Calculated properties

Formula, Symmetry, Case, Method, Remark, Result
4H-carborundum, -, "titanium atom occupying a silicon lattice site next to a silicon vacancy, 4H polytype, charge -3, spin 1/2, on the hexagonal site of Si and the quasi-cubic site of Si, about C1 symmetry, nucleus: C with 4 Si at 1.88 to 1.91 Å, 2.92 Å from the atom with the most spin", r2SCAN on HSE06 geometries, -, spin-up minus spin-down electron count in the atom's Voronoi cell 0.034 electrons
H adsorbed on free-standing single-layer SnO, -, -, r2SCAN+rVV10, not checked against measurements, "formation energy for charge state q = 0, with H2 gas as the source 1.28 eV"
SiH2OCH3 adsorbed on Si-terminated NbSi2(10-12), -, -, rev-vdW-DF2, this method missed its lab check; the surface itself rearranges, formation energy w.r.t. CH4(g) + H2O(g) + SiH4(g) + H2(g) -0.85 eV
NiAl(110) (clean surface), -, "Cl atom (bonded to W, and to Al of the surface; one of 4 alike) of intact adsorbed WCl5, surface concentration Γ = 1.08 nm⁻²", r2SCAN ΔSCF on r2SCAN+rVV10 geometries, not checked against measurements; may include a change of magnetic state, "Cl 2p3/2 core-electron binding energy shift (ΔCEBE) relative to Cl bound to H in an isolated HCl molecule once the adsorbate-free substrate's work function is added -3.89 eV; final-state contribution to the Cl 2p3/2 core-level shift relative to Cl bonded to H in gas-phase HCl, with the work function of the adsorbate-free surface added -4.05 eV"
gas-phase dissociative electron attachment e⁻ + PHMe → PMe⁻ + H, -, -, r2SCAN-D4//ωB97X-D3(BJ), not checked against measurements, thermodynamic threshold (T = 0 K) 2.60 eV
single gas-phase pair of neutral In and Os atoms, -, lowest unrestricted SCF solution located, scalar-relativistic r2SCAN, -, net unpaired electron count at an internuclear distance of 1 Å 1; net unpaired electron count at an internuclear distance of 1.1 Å 1; net unpaired electron count at an internuclear distance of 1.2 Å 1; net unpaired electron count at an internuclear distance of 1.3 Å 1; net unpaired electron count at an internuclear distance of 1.4 Å 1; net unpaired electron count at an internuclear distance of 1.5 Å 1
Si(110) covered with hydrogen except at the reacting site, -, "band of the antisymmetric Si-Cl stretch of Cl bonded to Si (one mode per cell) at the reacting site after the step SiHCl3(g) → SiHCl2* + Cl* (at two bonded surface atoms (bare Si and bare Si)), 1.3 nm² per periodic cell", r2SCAN+rVV10, the product may have lower forms, mean length of the bonds involved in the stretch 2.053 Å; Cartesian spring constant between the bonded atoms along the internuclear axis 14.5 eV/Å²
calcium difluoride, Fm-3m, "ruthenium in an interstitial position, using elemental reference phases for the atomic chemical potentials", r2SCAN with HSE06 band edges, a lower state may be missing; not checked against measurements, "formation energy for E_F in the middle of the band gap 5.24 eV; energetically most favorable charge state, Fermi level halfway between VBM and CBM 1 e"